| Compound | Space group | Case | Theory | m_e* [mₑ] |
|---|---|---|---|---|
| 2H-SnS2 | P-3m1 | +1.6% biaxial strain in the (0001) plane, other dimensions held | GLLB-SC | 0.44 |